Calculated properties

Crystal; Case; Functional; Remark; Result
GaAs; W substituting for Ga, charge +1, 2 unpaired electrons; DFT-HSE06; -; "W–As distance to the 4 nearest As neighbors 2.46 Å; harmonic tungsten–arsenic stretch constant for the 4 closest arsenic atoms 9.9 eV/Å²"
cubic BAs; W substituting for B, charge -1, W relaxed off the site, like an interstitial beside a vacancy; DFT-r2SCAN; rough, as its electronic state depends on the k-points; "interatomic distance from W to each of its 2nd to 3rd nearest As among the neighbours of W and of its original site 2.48 Å; W–As stretching force constant for the 2nd to 3rd nearest As atoms among the neighbors of W and of its initial site 9.5 eV/Å²; interatomic distance between W and the 4th through 5th closest of the arsenic atoms adjacent to it or to its unrelaxed position 2.59 Å; longitudinal spring constant between tungsten and its 4th through 5th nearest arsenic atoms among the neighbors of its relaxed and initial positions 8.2 eV/Å²; d(W–As) for the 6th closest As atom among the neighbours of W and of its initial site 2.64 Å; k_stretch(W–As) for the 6th closest As to W among those adjacent to it or to its initial site 7.5 eV/Å²"